Calculated properties

Task: estimate the one-shot HSE06 on r2SCAN+rVV10 orbitals and geometries result for a free-standing (011) film of 8 cation layers cut from monoclinic (P21/c) ZrO2 (with 3 NH3 taken up on each face per 38 Å² cell) (remark: not checked against measurements; sensitive to the arrangement of H).
Answer: shift in bulk-based ionization potential from the bare-slab value (averaged over both surfaces) -1.86 eV

Task: estimate the one-shot HSE06 on r2SCAN+rVV10 orbitals and geometries result for a free-standing (010) slab of polar orthorhombic (Pca21) Hf0.5Zr0.5O2 with 6 cation layers (polar axis along c, alternating Hf and Zr planes, 1 NH3 adsorbed per 27 Å² surface cell on each side) (remark: not checked against measurements; sensitive to the arrangement of H).
Answer: shift in bulk-based ionization potential from the bare-slab value (averaged over both surfaces) -2.07 eV

Q: What does one-shot HSE06 on r2SCAN+rVV10 orbitals and geometries give for a free-standing (111) slab of polar orthorhombic (Pca21) HfO2 with 5 cation layers (c as the polar axis, uptake of 4 HF per surface in a 45 Å² cell) (remark: not checked against measurements; some molecules are loosely bound and turn easily; sensitive to the arrangement of H)?
A: The shift in bulk-based ionization potential from the bare-slab value (averaged over both surfaces) is 0.33 eV.